With SevenNet-0 (machine-learned potential), we obtain for Cu2 Hg1 S2 Se2 Ti1 in Fmm2 an arithmetic mean of the Voigt and Reuss shear moduli of 15.13 GPa, a modulus of elasticity (Hill average) of 41.58 GPa, a ν_VRH of 0.374, a speed of sound (longitudinal, polycrystalline) of 3.679 km/s, a polycrystalline shear wave velocity of 1.651 km/s and an elastic-constant Debye temperature T_D of 196.9 K.

Calculations on Ag1 Au1 S1 in Ima2 (50% unlike-species pairs, P1 ordering) with PET-OMat-S+D3(BJ) (machine-learned potential) yield an arithmetic mean of the Voigt and Reuss shear moduli of 11.61 GPa, a modulus of elasticity (Hill average) of 31.23 GPa, a highest zone-center phonon frequency of the computed cell of 317.8 cm⁻¹, a ν_VRH of 0.345, a speed of sound (longitudinal, polycrystalline) of 2.400 km/s and a polycrystalline shear wave velocity of 1.169 km/s.

Calculations on Au2 Pd1 Sn4 in R-3m with PET-OMAD-S (machine-learned potential) yield an arithmetic mean of the Voigt and Reuss shear moduli of 17.84 GPa, a modulus of elasticity (Hill average) of 49.97 GPa, an elastic constant C11 of 105.6 GPa, an elastic constant C12 of 74.19 GPa, an elastic constant C13 of 65.67 GPa and an elastic constant C33 of 130.1 GPa.

With PET-OMAD-S (machine-learned potential), we obtain for Ag5 Sn3 in C2/m an arithmetic mean of the Voigt and Reuss shear moduli of 8.51 GPa, a modulus of elasticity (Hill average) of 24.59 GPa, a ν_VRH of 0.445, a speed of sound (longitudinal, polycrystalline) of 3.011 km/s, a polycrystalline shear wave velocity of 0.952 km/s and an elastic-constant Debye temperature T_D of 119.3 K.

With PET-OMat-S (machine-learned potential), we obtain for Co1 Ni2 Pt1 in I-4m2 an arithmetic mean of the Voigt and Reuss shear moduli of 92.97 GPa, a modulus of elasticity (Hill average) of 238.2 GPa, an elastic constant C11 of 256.3 GPa, an elastic constant C12 of 142.9 GPa, an elastic constant C13 of 140.3 GPa and an elastic constant C33 of 270.8 GPa.

With r2SCAN meta-GGA, we obtain for Cu3 Ga2 Ni3 in Pmmm an arithmetic mean of the Voigt and Reuss shear moduli of 75.80 GPa, a modulus of elasticity (Hill average) of 199.2 GPa, a ν_VRH of 0.314, a speed of sound (longitudinal, polycrystalline) of 5.532 km/s, a polycrystalline shear wave velocity of 2.881 km/s and an elastic-constant Debye temperature T_D of 425.2 K.

Calculations on As4 Ga7 Sb3 in R3 (keeping the In7As4Sb3 lattice) with DFT (PBEsol) yield an arithmetic mean of the Voigt and Reuss shear moduli of 25.40 GPa, a modulus of elasticity (Hill average) of 52.18 GPa, an elastic constant C11 of 53.71 GPa, an elastic constant C12 of 1.88 GPa, an elastic constant C13 of -0.60 GPa and an elastic constant C33 of 56.88 GPa.

With MACE-MPA-0 (machine-learned potential), we obtain for Cr1 Mn8 W3 in P3m1 an arithmetic mean of the Voigt and Reuss shear moduli of 91.18 GPa, a modulus of elasticity (Hill average) of 239.5 GPa, an elastic constant C11 of 335.4 GPa, an elastic constant C12 of 148.6 GPa, an elastic constant C13 of 153.5 GPa and an elastic constant C33 of 342.7 GPa.